formula, symmetry, functional, result
tetragonal Y₄SnGe₂, "I-42d, tetragonal", r2SCAN, worst-axis ρ_0λ 400 ×10⁻¹⁶ Ω m²
Mg2NiZn3, R-3m, r2SCAN, worst-axis ρ_0λ 14.9 ×10⁻¹⁶ Ω m²
tetragonal Ca₂Pd₃PtGa₄, "P-4m2, tetragonal", r2SCAN, worst-axis ρ_0λ 22.1 ×10⁻¹⁶ Ω m²
orthorhombic Zr₃IrN, "Cmcm, orthorhombic", r2SCAN, worst-axis ρ_0λ 26.3 ×10⁻¹⁶ Ω m²
monoclinic Ti₂V₂Mo₃, "C2/m, monoclinic", r2SCAN, worst-axis ρ_0λ 17.5 ×10⁻¹⁶ Ω m²
YTi4Ir5, P4/mmm, r2SCAN, worst-axis ρ_0λ 66.3 ×10⁻¹⁶ Ω m²; spin polarisation of the current 11 %
FeRhP6, C2/m, r2SCAN, worst-axis ρ_0λ 311 ×10⁻¹⁶ Ω m²
tetragonal MgZr₂Ru₅Si₂, "P4/mbm, tetragonal", r2SCAN, worst-axis ρ_0λ 32.9 ×10⁻¹⁶ Ω m²
rhombohedral Sc₄PdAu₂Zn, "R-3m, rhombohedral", r2SCAN, worst-axis ρ_0λ 15.6 ×10⁻¹⁶ Ω m²
tetragonal CaNi₄SbP₂, "P4/mmm, tetragonal", r2SCAN, worst-axis ρ_0λ 11.8 ×10⁻¹⁶ Ω m²
hexagonal La₃RhSn₅, "P-62m, hexagonal", r2SCAN, worst-axis ρ_0λ 22.6 ×10⁻¹⁶ Ω m²
orthorhombic Mg₆Pd₂In, "Immm, orthorhombic", r2SCAN, worst-axis ρ_0λ 20.6 ×10⁻¹⁶ Ω m²
MgPd4Ga3, R3, r2SCAN, worst-axis ρ_0λ 12.7 ×10⁻¹⁶ Ω m²
tetragonal Ni₃Pt₂Au, "P4/mmm, tetragonal", r2SCAN, worst-axis ρ_0λ 9.84 ×10⁻¹⁶ Ω m²; spin polarisation of the current 42 %
tetragonal Mg₄PtSn₃, "P4/mmm, tetragonal", r2SCAN, worst-axis ρ_0λ 16.9 ×10⁻¹⁶ Ω m²
rhombohedral Ca₃Ag₈Au, "R3m, rhombohedral", r2SCAN, worst-axis ρ_0λ 18.8 ×10⁻¹⁶ Ω m²